First-principles data

1. AgBiOSe (space group P4/nmm), -3% equibiaxial strain in (110): mBJ computed minimum direct band gap 1.332 eV
2. ordered Hf0.25Zr0.75GaSb (space group I4mm): PET-MAD-S 1.6 (machine-learned potential) G_VRH 45.45 GPa, E_VRH 115.1 GPa, elastic stiffness c11 182.1 GPa, elastic stiffness c12 -9.23 GPa, elastic stiffness c13 66.97 GPa, elastic stiffness c33 126.6 GPa
3. LiSr2NSe (space group P4/mmm): DFT-r2SCAN conduction-band effective mass 0.26 mₑ
4. open-framework Si (Si24), +1.12% shear deformation between [010] and [001]: WC computed band gap E_g 0.42 eV; vs measured: unstrained Si (orthorhombic o-Si24 (CAS zeolite type), Cmcm): band gap 1.3 eV (quasidirect, approximate)